Calculated properties

Within r2SCAN meta-GGA, BiGdO4 (#15) is found to have a largest magnetic moment from the spin density integrated over an atomic sphere of 6.87 μB. MnS6Sb4Se (#12) was studied in r²SCAN+rVV10, where its largest magnetic moment from the spin density integrated over an atomic sphere equals 4.26 μB. Within r2SCAN meta-GGA, GeIrLi4O6 (#5) is found to have a largest magnetic moment from the spin density integrated over an atomic sphere of 0.46 μB. copper hydroxyphosphate (#14) was studied in r²SCAN+U, where its largest magnetic moment from the spin density integrated over an atomic sphere equals 0.75 μB and its total energy of the lowest non-AM ordering minus that of the lowest AM ordering equals -1.0 meV per magnetic atom. Within r²SCAN+rVV10, AmIF (P4/nmm) is found to have a largest magnetic moment from the spin density integrated over an atomic sphere of 6.29 μB. Ga8Mn4Y (#139) was studied in r2SCAN meta-GGA, where its largest magnetic moment from the spin density integrated over an atomic sphere equals 3.27 μB and its total energy of the lowest non-AM ordering minus that of the lowest AM ordering equals -37 meV per magnetic atom. Within r²SCAN+U, FeMg3O4 (#11) is found to have a largest magnetic moment from the spin density integrated over an atomic sphere of 3.41 μB. Within r²SCAN+U, F6MgMnZn (#163) is found to have a largest magnetic moment from the spin density integrated over an atomic sphere of 4.31 μB, an average spin splitting in the highest 1 eV of occupied states of 0.004 eV, an average spin splitting within 1 eV above the conduction band minimum of 0.002 eV and a total energy of the lowest non-AM ordering minus that of the lowest AM ordering of 0.2 meV per magnetic atom.